Computed values

orthorhombic Na2PdPtP2S8 (Fmmm) by DFT-LDA (remark: doubtful: it includes the strain energy of another functional's geometry) → energy relative to the composition-weighted average of NaPdPS4 and NaPtPS4 in their I4/mcm forms -0.310 meV per atom